compound & space group & system & method & remark & result \\
\hline
a-In–Ga–Zn–O with cation ratio In:Ga:Zn = 4:2:3 & - & O atom (bonded to 2 In and 2 Zn at 1.92 to 2.20 Å), defect-free quenched configuration #1 & DFT-r2SCAN & such values missed their lab check; a learned potential made the glass & ¹⁷O quadrupole coupling constant (C_Q) 2.90 MHz; EFG asymmetry parameter η 0.33 \\
diamond-cubic germanium & Fd-3m, #227 & Bi$_{\mathrm{Ge}}$–V$_{\mathrm{Ge}}$ center, total magnetic moment 1 μB for q = 0 and 2 μB for q = -1 & HISS & the spin is unsure; such values missed their lab check & vertical photoluminescence energy for electron capture at charge 0 0.59 eV; vertical defect-to-conduction-band transition energy, initial charge -1 0.83 eV; vertical emission energy for radiative hole capture at charge state -1 0.23 eV; Franck-Condon photoionization energy for hole release from charge 0 0.48 eV \\
gaseous As(OH) & - & name: hydroxoarsenic & B2GP-PLYP-D3(BJ)//ωB97X-D3(BJ) & not checked against measurements & vertical ionization energy 8.50 eV; IE_ad 8.36 eV; vertical electron affinity 0.60 eV; EA_ad 0.73 eV; anion VDE 0.80 eV \\
gas-phase reaction Ti(NHtBu)(OMe)3 → Ti(OMe)3 + NHtBu & - & - & r2SCAN-D4//PBE0-D3(BJ) & not checked against measurements & bond dissociation enthalpy at 298 K 323.8 kJ mol⁻¹ \\
a-In–Ga–Zn–O with cation ratio In:Ga:Zn = 2:2:1 & - & Ga atom (bonded to 4 O; 3.08 Å from the defect) at interstitial H (charge -1; as H on metal; nearest metals Zn at 1.7 Å, Ga at 1.7 Å, Ga at 3.1 Å, Ga at 3.4 Å and Zn at 3.5 Å) & DFT-r2SCAN & such values missed their lab check; a learned potential made the glass; usually not the lowest form at this charge & nuclear quadrupole coupling constant C_Q of ⁷¹Ga 13.1 MHz; EFG asymmetry parameter η 0.33 \\
O-doped wurtzite Al$_{0.75}$Sc$_{0.25}$N with O on 6.25% of anion sites and charge-compensating vacancies on 2.08% of cation sites & - & (0001) film, equibiaxial strain 0%, one SQS realization (Al$_{35}$Sc$_{12}$N$_{45}$O$_{3}$), single polarization domain & DFT-r2SCAN & the same calculation in r2SCAN+rVV10 missed its lab check & piezoelectric charge constant d$_{33}$,f of a clamped film, perpendicular to the film plane 7.82 pm/V \\
Σ13 (320)[001] symmetric tilt grain boundary in bcc W & - & - & r2SCAN + Landauer transport & this method missed its lab check & resistance-area product 1.20 fΩ m²; average probability of electron reflection 50.0 %; ballistic Landauer conductance per unit area 0.4162 ×10¹⁵ S/m² \\
m-phase HfO$_{2}$ (P21/c) containing scandium at 6.25% and niobium at 6.25% of all cations & - & fully relaxed, single Hf$_{28}$Sc$_{2}$Nb$_{2}$O$_{64}$ SQS & r2SCAN+rVV10 & - & β angle 99.3 degrees; unit-cell volume per cation site 34.03 Å^3 \\
tetragonal lead(II) titanate & P4mm, #99 & Ru$_{\mathrm{Ti}}$ defect & DFT-r2SCAN & the spin is unsure & Ru site-projected magnetic moment inside the PAW augmentation sphere, defect charge +1 1.91 Bohr magnetons; Ru site-projected magnetic moment inside the PAW augmentation sphere, defect charge 0 1.39 Bohr magnetons; Ru site-projected magnetic moment inside the PAW augmentation sphere, defect charge -1 0.82 Bohr magnetons \\
Si3Ge (P-4m2) with In on 2.08% of the Si sites (7.5×10²⁰ cm⁻³) & - & ordered alloy, periodic array of neutral dopants, site beside 2 Si and 2 Ge, at the undoped r2SCAN lattice, site symmetry mm2, no spin-orbit coupling & HSE06 on r2SCAN geometries & not checked against measurements; another form is close in energy, and other methods may prefer it & zone-folding-corrected Fermi velocity ratio v$_{F}$(doped)/v$_{F}$(undoped band) 0.97; unfolded-band spectral weight at k$_{F}$ 72 %; fraction of the band's weight on indium at the Fermi surface 8.3 %; wavefunction weight of the undoped band on the replaced atom at k$_{F}$ 1.4 % \\
biaxially strained (−1.5%) clean Si(001)-(2×1) & - & reaction As (adatom) + Si (top layer) → As (top layer) + Si (adatom) (an adatom's exchange into the top layer), lateral cell area of 2.29 nm² & HSE06-D3(BJ)//r2SCAN+rVV10 & not checked against measurements & ΔE‡ 1.02 eV; reverse barrier height E$_{b}$,rev 0.80 eV \\
clean α-Al$_{2}$O$_{3}$(0001) surface & - & gain peak (mostly the antisymmetric deformation of CH3 bonded to N) in the infrared difference spectrum (after less before, reacting groups only, field normal to the surface, 20 cm-1 line width) of the step SiMe3(NMe2) → SiMe3* + NMe2*, A$_{cell}$ = 1.4 nm² & r2SCAN+rVV10 & such values missed their lab check in r2SCAN+rVV10; the product may have lower forms & vibrational frequency in the harmonic approximation 1505 1/cm \\
chlorine-covered silicon (001) 2×1 surface & - & reaction SiCl2(g) + Cl* → SiCl3* (insertion in a surface bond) at a surface Si atom, lateral cell area of 2.36 nm² & r2SCAN+rVV10 & not checked against measurements & activation energy from the adsorbed state 0.31 eV; ΔE$_{TS}$ with reactants at infinite separation as reference 0.03 eV; reverse barrier height E$_{b}$,rev 1.70 eV; energetic span δE, max(E$_{j}$ − E$_{i}$) with state j after state i 0.31 eV \\
a Ge dangling bond (backed by two Ge and one O) with P in place of the Ge near the interface of SiO2 on Ge(001) & - & 0.6 Å into the Ge from interface 1 & HISS & one site in one model; shallow levels aren't counted & equilibrium charge state for any Fermi level position in the Ge gap 0.00 e \\
solid MgCl$_{2}$ & R-3m & etch reaction MgCl2(s) + 2 H(Me2amd)(g) → Mg(Me2amd)2(g) + 2 HCl(g) (Me2amd = N,N'-dimethylacetamidinate) & rev-vdW-DF2//r2SCAN+rVV10 & only r2SCAN+rVV10 has a lab check's verdict & ΔE$_{rxn}$ per atom removed (overall reaction) 2.97 eV \\
gas-phase reaction Ir(MeCp)(cod) → IrH(cod) + cyclo[C(CH2)CHCHCHCH] & - & cod: 1,5-cyclooctadiene & optB88-vdW//PBE0-D3(BJ) & not checked against measurements & reaction enthalpy Δ$_{r}$H at T = 298 K 312.4 kJ mol⁻¹ \\